Simulation summary

Crystal & Case & Theory & Remark & Result \\
\hline
amorphous SiN:H network in which H makes up 20% of the atoms (Si$_{44}$N$_{62}$H$_{26}$ cell) & one CO molecule, most stable site in a single supercell, center 2.99 Å from the nearest unperturbed host atom, shortest guest–host distance d(C–H) = 2.55 Å & r²SCAN on r²SCAN+rVV10 geometries & not checked against measurements; the glass is a bond-switching model; for the intact gas, which may also react with the glass & dissolution energy (referenced to the free gas, negative if favorable) -0.21 eV \\
extra Mg atom in phosphosilicate glass with one P to eight Si & q = 0, ensemble mean over amorphous models, lowest-energy site in each & HSE06 on r²SCAN geometries & not checked against measurements; the glass is a bond-switching model & solution energy relative to a free magnesium atom -2.65 eV \\
hydrogenated amorphous silicon carbonitride (SiCN:H) with 39% H (modelled as Si36N22C28H54) & one Cl2 molecule, at one cell's lowest site, centred 2.85 Å from the nearest atom of the undisturbed glass, closest contact Cl to H 2.44 Å & r²SCAN+rVV10 & not checked against measurements; the glass is a bond-switching model; for the intact gas, which may also react with the glass & dissolution energy (referenced to the free gas, negative if favorable) -0.48 eV; zero-point energy correction to the solution energy 0.02 eV \\
single interstitial Ru atom in a-Y$_{2}$Si$_{2}$O$_{7}$ & charge state q = +1, electron chemical potential at midgap, average over the cells' most stable sites & DD-PBE0 on r²SCAN geometries & not checked against measurements; a learned potential made the glass & solution energy relative to a free ruthenium atom -2.60 eV \\